Task: estimate the LAK result for the (0 1 0) surface of orthorhombic Al2 As2 Ga1 P1 in Imm2, no. 44 (12.0-Å-thick slab).
Answer: electron affinity 3.92 eV

Task: estimate the GGA-PBE result for the (11-20) surface of trigonal In3 P1 Sb2 in P3m1, no. 156 (6.8-Å-thick slab).
Answer: surface energy 0.38 J/m²

Q: What does PW91 give for the (010) surface of ZrTiSi2 in P21/m (5.5 Å film)?
A: The work function is 3.89 eV.

Q: What does GGA-PBE give for a (100) film of Ag3 Pd1 (≈10 Å thick, Pd → Cd substitution at the outermost Pd sites)?
A: The density of states within about 0.2 eV of the Fermi level is 0.349 states/eV per atom.